Simulation summary

| crystal | symmetry | system | method | remark | surface energy γ [J/m^2] |
|---|---|---|---|---|---|
| Be2Li3NaF8(100) | No. 46 | - | r2SCAN | may be polar | 1.18 |
| PbAl2Te4 | I422 | (310) surface | r2SCAN+rVV10 | - | 0.31 |
| In2NaS3(103) | No. 71 | - | r2SCAN+rVV10 | - | 0.41 |
| Cu2S(110) | No. 224 | - | r2SCAN+rVV10 | - | 0.25 |
| Tl3AsS3(01-12) | No. 160 | - | r2SCAN+rVV10 | - | 0.30 |
| Ga4Cd9Te11(134) | No. 25 | - | r2SCAN+rVV10 | - | 0.43 |
| Zr9S(101) | No. 70 | - | r2SCAN | perhaps lowered by a distortion | 1.52 |
| Sc5Si2S3(001) | No. 12 | - | r2SCAN | - | 0.93 |
| Sr2HgTaO6 | P-1 | (010) surface | r2SCAN+D3 | - | 0.96 |
| AlZnON(120) | No. 26 | - | r2SCAN | - | 1.92 |
| FeCd3Se4(110) | No. 25 | - | r2SCAN | - | 0.59 |
| Li4Cu2NbVS8 | P-4m2 | (110) surface | r2SCAN | may be polar | 0.48 |
| Ba2PbSbO6 | R-3 | (10-11) surface | r2SCAN | - | 0.50 |
| Ac4La2O6Te3(001) | No. 69 | - | r2SCAN+rVV10 | - | 0.86 |
| NH4ZnF3(101) | No. 115 | - | r2SCAN+rVV10 | - | 0.61 |
| Ag2CdSiTe2Se2 | C2 | (310) surface | r2SCAN+rVV10 | - | 0.41 |
| ZnAg2SiTe4(100) | No. 82 | - | r2SCAN | perhaps lowered by a distortion | 0.35 |
| SnCuLaTe(103) | No. 129 | - | PBEsol | - | 0.62 |
| Tl2Si2O5(100) | No. 225 | - | r2SCAN | - | 0.23 |
| YB2C2 | P4/mbm | (001) surface | r2SCAN | - | 1.77 |
| HgCdTe2 | P-4m2 | (100) surface | r2SCAN+rVV10 | - | 0.31 |
| W3TaC4(11-20) | No. 187 | - | r2SCAN | - | 3.57 |
| Sc4Zr2Tc3Al3 | P-3m1 | (11-20) surface | r2SCAN | - | 1.82 |
| Ni6CuO12(110) | No. 119 | - | r2SCAN | - | 0.84 |
| Sn2InBr5(112) | No. 140 | - | r2SCAN+rVV10 | - | 0.25 |
| HfNa2O3(001) | No. 12 | - | r2SCAN | - | 1.06 |
| Cs4Te3S3(2-10) | No. 1 | - | r2SCAN+rVV10 | - | 0.30 |
| GaGe6As(100) | No. 121 | - | r2SCAN | - | 1.00 |
| BeZn7Te8(210) | No. 216 | - | r2SCAN+rVV10 | - | 0.70 |
| Nb3IrGa2O12(001) | No. 14 | - | r2SCAN | - | 0.94 |
| Pd5Ca(11-20) | No. 191 | - | r2SCAN | - | 1.42 |
| Cu2SiO3(110) | No. 36 | - | r2SCAN | - | 0.60 |